DFT results

Task: estimate the optB88-vdW on rev-vdW-DF2 geometries result for an ordered monolayer of the amine C12H27N (R-NH2 → RNH2*, R = dodecyl) on clean rutile GeO2(110) (molecules packed at 3.74 per nm², 2 to a cell) (remark: not checked against measurements; sensitive to the slab's thickness).
Answer: monolayer formation energy per molecule from the uncoated substrate and the vapor (negative values favorable) -2.88 eV

Q: What does rev-vdW-DF2 give for an ordered monolayer of the thiol C2H6S (R-SH → RS* + ½ H2, R = ethyl) on pristine Pt(111) (molecules packed at 3.75 per nm², 1 to a cell) (remark: not checked against measurements)?
A: The monolayer formation energy per molecule from the uncoated substrate and the vapor (negative values favorable) is -1.65 eV, the area-normalized reaction energy with respect to the uncoated substrate and the vapor (negative values favorable) is -6.2 eV/nm² and the work function of the unfunctionalized surface is 5.97 eV.

Task: estimate the optB88-vdW on rev-vdW-DF2 geometries result for an ordered monolayer of the phosphonic acid C8H19O3P (R-PO(OH)2 → RPO3H* + ½ H2, R = octyl) on bare Nb(110) (4.34 molecules per nm², 1 per cell) (remark: not checked against measurements).
Answer: monolayer formation energy per molecule from the uncoated substrate and the vapor (negative values favorable) -4.04 eV

Task: estimate the r²SCAN+rVV10 on rev-vdW-DF2 geometries result for an ordered monolayer of the phosphonic acid C18H39O3P (R-PO(OH)2 → RPO3H* + ½ H2, R = octadecyl) on bare TiN(100) (3.74 molecules per nm², 1 per cell) (remark: not checked against measurements).
Answer: monolayer formation energy per molecule from the uncoated substrate and the vapor (negative values favorable) -4.81 eV and work function of the unfunctionalized surface 2.80 eV